Calculations on an O atom (neighbours Ga at 1.92 Å (which has 5 O), In at 2.18 Å (4 O), In at 2.35 Å (6 O), In at 2.36 Å (6 O); 4.12 Å from the defect) at an O vacancy with one H 2.5 Å away (charge 0; as H on metal; the missing O was bonded to 2 In and 2 Zn; the metals nearest to the vacant site are In at 2.3 Å, Zn at 2.4 Å, Zn at 2.4 Å, In at 2.8 Å and Zn at 2.9 Å) in am-InGaZnO₄ with LAK on r²SCAN geometries (remark: a learned potential made the glass; it may ionize in a larger cell; this form is never the stable one in HSE06) yield an atomic s spin population ρs in the PAW sphere of 0.013 electrons and an α minus β p-electron population in the atom's PAW sphere of 0.052 electrons. Calculations on the reaction MoO2Br2* → MoO2Br* + Br* on Si-terminated Mo3Si(110) precovered with 7.4 CH3 per nm² (1.35 nm² cell) with rev-vdW-DF2 (remark: this method missed its lab check on clean surfaces' barriers; the surface itself rearranges; the layer rearranges into a higher form than its reference, and a lower one may exist; the layer has a lower arrangement that the search missed) yield an energy barrier for the surface reaction from the adsorbed initial state of 0.64 eV. Calculations on an O atom (bonded to 2 Ga and 1 Zn; 2.94 Å from the defect) at an O vacancy holding one H (charge -1; as H on metal; the missing O was bonded to 3 In and 1 Ga; nearest metals Ga at 2.0 Å, In at 2.3 Å, In at 2.3 Å, In at 2.4 Å and Ga at 2.8 Å) in amorphous In-Ga-Zn oxide (In:Ga:Zn = 2:3:1) with LAK on r²SCAN geometries (remark: such values missed their lab check; a learned potential made the glass; it may ionize in a larger cell; metals trap two of the electrons, and in HSE06 such forms are almost never as stable as charge +1; includes a lasting rearrangement of the glass) yield a C_Q(¹⁷O) of 5.40 MHz. With DFT-HSE06, we obtain for Ti incorporated on the C sublattice in orthorhombic silicon carbodiimide nitride in Aea2 (each chemical potential set to the energy per atom of the pure element) (remark: a hybrid suits this metal reservoir poorly; not checked against measurements) a defect formation enthalpy with the Fermi energy at midgap of -0.04 eV, a most stable charge state with the Fermi level at midgap of 0.00 e, an E_f(q = +2, EF = E_VBM) of -1.65 eV, an E_f(q = +1, EF = E_VBM) of -1.54 eV, an E_f(q = 0, EF = E_VBM) of -0.04 eV and an E_f(q = -2, EF = E_VBM) of 8.56 eV. Calculations on a Si atom (bonded to 2 Si at 2.35 to 2.48 Å and 1 Ge at 2.40 Å; 2.1 Å from the defect's centre; 6.3 Å into the Si0.5Ge0.5 from the interface) at a Ge vacancy (charge 0; 4.9 Å into the Si0.5Ge0.5 from the interface) in a stack of fully strained Si₀.₅Ge₀.₅ on Si(001) with PBEsol ΔSCF on HSE06 geometries (remark: atoms' shifts narrowly missed their lab check; one small model of the interface; the frozen core made Si's shifts 12% too large in test molecules) yield an EB(Si 2p, with defect) − EB(Si 2p, same atom without defect) of -0.10 eV, a Si 2p chemical shift due to initial-state effects, relative to the same atom in the defect-free system of 0.30 eV and a final-state component of the Si 2p CLS vs. the same atom in the defect-free cell of -0.40 eV. With r²SCAN+rVV10 on rescaled r²SCAN geometries, we obtain for the bound Br–vacancy pair, with the vacancy on the N site, in tetragonal TiAlN₂ in I4₁/amd (Br surrounded by 3 Al, 3 Ti and 10 N) (remark: not checked against measurements; the small cell strains the interstitial, raising its energy) an interstitial Br–vacancy binding energy without zero-point correction (positive = attractive) of 6.30 eV and a trapping energy of interstitial bromine at the vacancy (positive if trapping is favourable, including r2SCAN zero-point energy) of 6.30 eV. Calculations on an O atom (bonded to 2 Si at 1.69 to 1.73 Å, 1 Zr at 2.47 Å and 1 Hf at 2.82 Å; 2.5 Å from the defect's centre; 0.3 Å into the amorphous SiO2 from the interface) at an O vacancy (charge +2; 0.4 Å into the orthorhombic Hf0.5Zr0.5O2 from the interface) in a stack of orthorhombic-phase (100) Hf₀.₅Zr₀.₅O₂ on top of a-SiO₂ with r²SCAN ΔSCF on HSE06 geometries (remark: atoms' shifts narrowly missed their lab check; one small model of the interface; the alloy is an ordered stand-in) yield an EB(O 1s, with defect) − EB(O 1s, same atom without defect) of 0.33 eV. Calculations on Ni in place of Cu at a Σ5 symmetric tilt grain boundary in FCC Cu (boundary plane (210), tilt axis [001]) (0 K tensile test normal to the GB at fixed cross section, one Ni solute per 0.14 nm² of GB, bicrystal model with 30 sites, 3.6 Å smallest width and 12 Å GB spacing, elongation relative to the clean bicrystal, tension positive) with DFT-PBEsol (remark: the boundary hardly binds this guest, so it's unlikely to reach this coverage) yield a normal component of stress at 18% extension of 20.4 GPa and a normal component of stress at 18.75% extension of 20.7 GPa. With rev-vdW-DF2, we obtain for the reaction Ir(MeCp)(cod)* → Ir(cyclo[C(CH2)CHCHCHCH])(cod)* + H* on Ir(211) precovered with 1.1 (MeCp) per nm² (1.82 nm² cell, cod: 1,5-cyclooctadiene) (remark: this method missed its lab check on clean surfaces' barriers; an adsorbate's ring lies on the surface, and has nearly left its metal) an energy barrier for the surface reaction from the adsorbed initial state of 0.29 eV. With DFT-r2SCAN, we obtain for an O atom (bonded to 2 Ga and 1 Zn; 2.76 Å from the defect) at interstitial H (charge +1; as a hydroxyl; nearest metals Ga at 2.3 Å, Ga at 2.5 Å, Ga at 2.5 Å, Ga at 2.7 Å and Zn at 2.8 Å) in amorphous gallium zinc oxide with an atomic Ga:Zn ratio of 2:1 (remark: not checked against measurements; a learned potential made the glass; includes a lasting rearrangement of the glass; without the cell's charged background, about 0.2 eV higher per unit of positive charge; with the core hole its sign may differ) an initial-state O 1s core-level shift (CLS) from the mean O binding energy in the defect-free film of -0.25 eV and an initial-state chemical shift of the O 1s XPS binding energy from the same atom's defect-free value of 0.08 eV. Calculations on the reaction AlCl2F* → AlClF* + Cl* on Al-terminated D023-ZrAl3(110) with r²SCAN+rVV10//rev-vdW-DF2 (remark: the same calculation in rev-vdW-DF2 missed its lab check) yield an energy barrier for the surface reaction from the adsorbed initial state of 0.25 eV and an ETS − E(gas-phase reactant) of -2.22 eV. With rev-vdW-DF2, we obtain for the overall reaction 5 Ti(C₆H₆)₂(g) + 6 SiH₃Cl(g) → Ti₅Si₃(s) + 10 C₆H₆(g) + 3 SiH₂Cl₂(g) + 6 H₂(g) (remark: this method missed its lab check, putting depositions too far uphill) an electronic energy of reaction of -6.47 eV, a Gibbs free energy of reaction at 200 °C and 1 bar partial pressure of each gas of -11.12 eV, a Gibbs free energy of reaction at 300 °C and 1 bar partial pressure of each gas of -12.06 eV and a Gibbs free energy of reaction at 400 °C and 1 bar partial pressure of each gas of -13.01 eV. Calculations on the reaction C2H2* → 2 CH* on Al-terminated θ-CuAl2(001) precovered with 5.5 N per nm² (1.46 nm² cell) with harmonic transition-state theory on rev-vdW-DF2 (remark: this method missed its lab check on clean surfaces' barriers; the surface itself rearranges; the layer rearranges into a higher form than its reference, and a lower one may exist; an adsorbed state may be short-lived; the barrier may be too high, as the path starts above the reactants' lowest state) yield a log10 of the forward rate coefficient in s⁻¹ at 200 °C of 2.4, a log10 of the forward rate coefficient in s⁻¹ at 300 °C of 4.2 and a log10 of the forward rate coefficient in s⁻¹ at 400 °C of 5.5. With DD-PBE0 on r²SCAN geometries, we obtain for an Rh atom inserted into amorphous CaMgSi₂O₆ (Fermi level in the centre of the gap) (remark: not checked against measurements; a learned potential made the glass) a q of the most stable charge state of 2 e. Calculations on an Mg atom inserted into amorphous La₂Si₂O₇ (in the 0 charge state, mean over the most stable site of each cell) with PBEsol on r²SCAN geometries (remark: not checked against measurements; a learned potential made the glass; charge or spin leaves the guest in some cells; the glass settled further in some cells) yield an E_sol vs. bulk Mg of -0.58 eV and a solution energy relative to a free Mg atom of -2.30 eV. Calculations on the Y–Lu complex (Y_Hf–Lu_Hf) in baddeleyite-type hafnium(IV) oxide (charge-state-specific ground-state geometry) with DD-r²SCAN (remark: not checked against measurements) yield a lowest principal elastic dipole moment at charge 0 (positive sign: defect expands the lattice) of 8.1 eV, an intermediate eigenvalue of the elastic dipole tensor in charge state 0 (positive for lattice expansion) of 18.5 eV and a largest principal value of the elastic dipole tensor in charge state 0 (positive for lattice expansion) of 24.7 eV.